Calculated properties

formula; space group; case; method; remark; result
In₂GaAlO₆; R3; -; r2SCAN+rVV10; -; "reciprocal of the direction-averaged inverse hole effective mass 1.677 m0; mixing enthalpy with respect to R3 In₃AlO₆ and R3 Ga₃AlO₆ 5.516 meV atom⁻¹"
Sn2SSe; Amm2; sheet, 2 layers; LDA; doubtful; reciprocal of the direction-averaged inverse hole effective mass 0.102 m0
WMoSSe₃; Cm; -; PBE+D3(BJ); -; reciprocal of the direction-averaged inverse hole effective mass 0.857 m0
rhombohedral Sb₂Te₃; -; sheet, 1 ML; PBE+D3(BJ); -; reciprocal of the direction-averaged inverse hole effective mass 0.220 m0